Simulation summary

Compound; Space group; Case; Theory; Remark; c-axis diffusion activation energy Q, E_f + Em, stoichiometric composition at 300 °C [eV]
moly disilicide; I4/mmm; Mo on Si's site paired with one Si vacancy; RPBE; "the same calculation in r2SCAN missed its lab check on diffusion in compounds; a lower path may exist; uses lower magnetic states in which it wasn't relaxed; may not be converged with the cell's size"; 8.07